First-principles data

r2SCAN ΔSCF predicts that a S–Be defect pair (SAs–BeGa) in zincblende gallium(III) arsenide [No. 216] (charge 0, atom: Be with 1 S at 2.29 Å and 3 As at 2.30 Å, part of the defect) (remark: such values missed their lab check, which had only other elements; one k-point can split like atoms by about 0.3 eV) has a Be 1s core-level binding energy shift relative to substitutional Be on the Ga site in charge state -1 of 0.84 eV.
r2SCAN ΔSCF predicts that a Be–P defect pair (Be_i–P_N) in wurtzite gallium(III) nitride (charge +2, atom: Be with 3 N at 1.70 Å and 6 Ga at 2.27 to 2.59 Å, part of the defect) (remark: such values missed their lab check, which had only other elements) has a Be 1s core-level binding energy shift relative to substitutional Be on the Ga site in charge state -1 of 2.96 eV.
PBEsol ΔSCF on r2SCAN geometries predicts that Be on Ga's site next to Cl on O's site in β-Ga2O3 [C2/m] (charge 0, on the Ga site with 4 O at 1.84 to 1.87 Å and the O site with 3 Ga at 1.84 to 1.94 Å, atom: Be with 3 O at 1.59 to 1.63 Å and 1 Cl at 2.21 Å, part of the defect) (remark: such values missed their lab check, which had only other elements) has a Be 1s core-level binding energy shift relative to substitutional Be on the Ga site in charge state -1 of 0.52 eV.
HSE06 ΔSCF on r2SCAN geometries gives a Si–Be defect pair (SiB–BeB) in cubic boron nitride (charge 0, atom: Be with 4 N at 1.62 to 1.66 Å, part of the defect) (remark: such values missed their lab check, which had only other elements) a Be 1s core-level binding energy shift relative to substitutional Be on the B site in charge state -1 of 0.89 eV.
HSE06 ΔSCF on r2SCAN geometries predicts that a vacancy–Be defect pair (VAs–BeAl) in B3 aluminum arsenide (charge +2, atom: Be with 3 As at 2.21 Å, part of the defect) (remark: such values missed their lab check, which had only other elements; one k-point can split like atoms by about 0.3 eV) has a Be 1s core-level binding energy shift relative to substitutional Be on the Al site in charge state -1 of 1.39 eV.
PBEsol ΔSCF on r2SCAN geometries gives a P–Be defect pair (PC–BeSi) in 4H-silicon carbide (4H polytype, charge -1, on the Si site with 4 C at 1.89 to 1.90 Å and the C site with 4 Si at 1.89 Å, atom: Be with 3 C at 1.85 to 1.86 Å and 1 P at 2.05 Å, part of the defect) (remark: such values missed their lab check, which had only other elements) a Be 1s core-level binding energy shift relative to substitutional Be on the Si site in charge state -2 of 0.21 eV.
HSE06 ΔSCF on r2SCAN geometries predicts that F on O's site next to a vacancy of O in wurtzite BeO [P63mc] (charge -1, atom: Be with 2 O at 1.80 Å and 4 Be at 2.11 to 2.21 Å, 1.1 Å from the defect) (remark: such values missed their lab check, which had only other elements) has an E_B(Be 1s) − E_B(Be 1s, perfect crystal) of -3.15 eV.